DFT results

Formula, Symmetry, Theory, Remark, Result
Cu1 H4 I2 O4 Pb2, "P4mm, #99", GW (G₀W₀@r2SCAN), -, calculated band gap 3.0 eV
Li2 O8 Ti3 V1, "P4332, #212", DFT-PBEsol, not the ground state, density of states within about 0.4 eV of the Fermi level 0.302 states/eV per atom; spin polarisation near the Fermi level 40.22 %; shear modulus (Hill average) 68.49 GPa; Young's modulus (Hill average) 175.5 GPa; elastic constant C11 202.1 GPa; elastic constant C12 99.70 GPa